Computed values

Formula  Symmetry  System  Theory  Result
PbS4Ta2  Pmc21  (100) surface plane  DFT (r2SCAN)  surface energy 0.29 J/m2
N2NaNb  I-42d  (101) surface plane  the study of adsorption in HSE06 (starting from r2SCAN's structures)  adsorption energy of H by HSE06 -2.21 eV
Hf3TaNi4AlSn3  P-42m  neutral Ni vacancy, Ni-rich  DFT (r2SCAN)  defect formation energy 2.69 eV
Th4N5  R-3m  -  DFT (r2SCAN)  energy of formation -1.77 eV/atom